Compound & Space group & Theory & Density of states N(E) averaged over approximately EF ± 0.2 eV [states/eV per atom] & Fermi velocity averaged over the Fermi surface [10⁵ m/s] & ħω_p (directional average) [eV] & Intraband plasma frequency ωp (E ∥ ab) [eV] & Bare c-axis plasma frequency ωp,c [eV] & ρ0λ averaged over transport directions [10⁻¹⁶ Ω m²] \\
\hline
hcp Sc & P63/mmc & PW91 & 2.011 & 2.318 & 3.779 & 3.095 & 4.867 & 8.997 \\